DFT results

formula & system & theory & remark & result \\
\hline
added Sn atom in a-Zr$_{41}$Si$_{11}$N$_{48}$ & initially placed in the largest voids and relaxed, averaged over sites & RPBE on r²SCAN geometries & the same calculation in r2SCAN missed its lab check; a learned potential made the glass; other atoms move most in some hops; single hops understate the barrier to diffusion & min E$_m$ (single hop) 1.04 eV; solution energy at the transition state of the lowest-barrier hop (bulk Sn reference) 2.41 eV \\
monoclinic HfO$_2$ & F–Ca complex ($\mathrm{F_{i}}$–$\mathrm{Ca_{Hf}}$), spin-polarized, total moment 0 μB at charge state -1 and 1 μB at charge state -2 & HSE06 & the same atoms are lower as another defect; a lower electronic state was found; it has rearranged away from the named sites; one charge is never the lowest (negative U); from an extrapolated curve; such barriers missed their lab check, and real ones can be far lower & electron capture barrier E$_b$ (classical, CCD, initial charge state q = -1) 0.09 eV; Marcus barrier height for electron trapping at the defect with charge -1 0.02 eV \\
added Sb atom in a-TaC & initially placed in the largest voids and relaxed, averaged over sites & RPBE on r²SCAN geometries & the same calculation in r2SCAN missed its lab check; a learned potential made the glass; the glass settled further at some sites; some hops end in hardly any well; single hops understate the barrier to diffusion & min E$_m$ (single hop) 2.24 eV; solution energy at the transition state of the lowest-barrier hop (bulk Sb reference) 4.00 eV \\
bare (110)-oriented Mo & band of the symmetric Co-C stretch of CH bonded to two C and Co (one mode per cell) at the reacting site after the step CoCp(CO)2 → Co(C5H5)(CO)* + CO*, 1.1 nm² supercell & r²SCAN+rVV10 & the product may have lower forms & mean bond distance of the stretching bonds 2.073 Å; k$_∥$ (Cartesian, interatomic, along the bond) 5.0 eV/Å²; contrib. of named motion to band 62 % \\
reaction Zr(MeCp)2* → Zr(cyclo[C(CH3)CHCCHCH])(MeCp)* + H* on Al-terminated D023-ZrAl3(110) & - & r²SCAN+rVV10//rev-vdW-DF2 & the same calculation in rev-vdW-DF2 missed its lab check; the barrier may be too low, as DFT didn't follow the whole path & E$_a$ from the adsorbed reactant 0.79 eV \\
isolated nickel adatom on the (0001) surface of cobalt subjected to 3% tensile biaxial strain & - & r²SCAN+rVV10 & this method missed its lab check on metal adatoms & adsorption energy relative to the free atom (negative = bound) -3.788 eV \\
the reaction Ru(dmbd)(CO)3* → Ru(CO)3* + dmbd* on Ru(0001) precovered with 7.5 NH per nm² & 1.59 nm² cell, dmbd: 2,3-dimethylbutadiene & optB88-vdW//rev-vdW-DF2 & the same calculation in rev-vdW-DF2 missed its lab check on clean surfaces' barriers; a ligand is bound by another atom than usual; the layer has a lower arrangement that the search missed; a lower path may have been missed; only an estimate, as no saddle converged & E$_a$ from the adsorbed reactant 1.09 eV \\
RuO$_2$/o-Hf$_{0.5}$Zr$_{0.5}$O$_2$/RuO$_2$ stack in short circuit ((001)-oriented Pca2_1 film, O-terminated (100) electrodes) & 8 cation planes thick, ordered alloy, rutile RuO2 strained to fit the film, abrupt single-domain model, polarization counted from cubic fluorite, with 1/2 O removed and 1/2 N added for each outermost cation at its top interface, at the top electrode & r²SCAN+rVV10 & this method missed its lab check; an electrode reconstructed; sensitive to spin; includes any change in the interface's bonding & Φ$_n$(P away from electrode) − Φ$_n$(P toward electrode) 1.01 eV; effective screening length of the metal–ferroelectric interface 0.133 Å \\